Calculated properties

## In4GaPSb4 (Cm)
DFT (r2SCAN) results
volume per atom: 31.7 Å³/atom

## ordered InSe0.5S0.5 (P-6m2), -0.8% isotropic strain within the (0001) plane
PBE+D3(BJ) results
calculated minimum direct band gap: 0.668 eV